DFT results

PET-OMat-S (machine-learned potential) predicts that cubic ZnAuZrMg (space group No. 216) (on the lattice of MgZrAuAg) (remark: without LO-TO splitting) has a highest-frequency Γ mode without LO–TO splitting of 221 cm⁻¹.